Computed values

Q: What does DFT-PBEsol give for FeCr2S4 in C2/m (at 3 GPa)?
A: The lowest optical phonon at the zone centre (negative if imaginary) is 143.8 cm⁻¹.

Q: What does DFT-PBEsol give for BaEu₄Y in P4/mmm (lattice fixed to that of BaEu₄Ca)?
A: The lowest optical phonon at the zone centre (negative if imaginary) is 32.36 cm⁻¹.